crystal, symmetry, system, theory, zero phonon line (hole capture at charge -3) [eV], relaxation energy (hole capture at charge -3) [eV], mean phonon energy (hole capture at charge -3) [meV], lower bound on the Huang Rhys factor (hole capture at charge -3), classical barrier to nonradiative capture (hole capture at charge -3) [eV], emission width at 300 K (hole capture at charge -3) [eV]
B-Nb2O5, "C2/c, No. 15", silver incorporated on the niobium sublattice, r2SCAN with HSE06 band edges, 2.09, 0.67, 69, 9.7, 0.75, 0.54